Calculations on Pt4NiPd3Ge4 in No. 121 with r²SCAN (remark: doubtful: the cell and its end members may not have kept one structure) yield a mixing energy relative to PtNiGe and PtPdGe in the P4/nmm structure of 10.30 meV per atom.

Calculations on the (10-10) surface of CsMo3Te3 in No. 176 (8.7 Å thick film) with r²SCAN (remark: doubtful) yield a workfunction of 2.86 eV.

With HSE, we obtain for the point defect Si_Al (next to 1 Ag, 6 Al and 5 Cu) in Ag3Cu2Al5 in No. 8 (1 in every 15 substituted) a substitution energy E_sub of 0.80 eV.

With r²SCAN, we obtain for the (10-10) surface of La2Sc in No. 155 (5.3 Å thick film) an average distance from each atom to its closest neighbor of 3.223 Å, a z_max − z_min of the slab's atomic positions of 3.959 Å and a minimum distance between any two atoms of 3.121 Å.

With HSE, we obtain for K2PbSeTe in No. 2 a calculated max. energy gap near EF of 1.597 eV and a calculated E_gap (HOMO-LUMO) of 1.597 eV.

Calculations on SrPtO3 in No. 63 with MACE-MPA-0 (machine-learned potential) yield a bulk modulus B of 129 GPa.

With HSE, we obtain for BaSr2CrF8 in No. 2 a magnetic moment of 0.33 μB/atom.

With HSE, we obtain for the point defect C_P (site 5 of 6) in GaAl6NP6 in No. 8 (1 in every 18 substituted) a calculated max. energy gap near EF of 1.496 eV and a calculated E_gap (HOMO-LUMO) of 0.000 eV.

With r²SCAN, we obtain for Sc4AuGa3 in P4/mmm a mean density of states in a window of roughly ±0.4 eV centred on EF of 0.604 states/eV per atom.

With GGA-PBEsol, we obtain for CaCu2Ge in P63/mmc a calculated VBM–CBM gap of 0.00 eV.

With r²SCAN, we obtain for the (0 1 0) surface of TiTaMo4 in No. 65 (14.3 Å thick film) a workfunction of 3.92 eV.

Calculations on the neutral point defect v_Se (site 1 of 5) in MgZn6Se5Te2 in No. 160 (42-atom cell, μi = μi(pure element)) with GGA-PBEsol yield an E_f of 3.53 eV.

With r²SCAN, we obtain for the (1 0 0) surface of Fe5Pt5Pd2 in No. 12 (6.0 Å thick film) a magnetic moment of 1.55 μB/atom.

With HISS, we obtain for CrWN2 in No. 160 (remark: not the ground state) a largest local magnetic moment (spin contribution) of 3.025 μB.

Calculations on Cs2KInF4 in No. 8 with GGA-PBEsol yield a volume of 24.3 Å^3/atom.

With r²SCAN+SOC, we obtain for the (10-10) surface of Sc2HfB6 in No. 191 (18.8 Å thick film) a workfunction of 3.70 eV.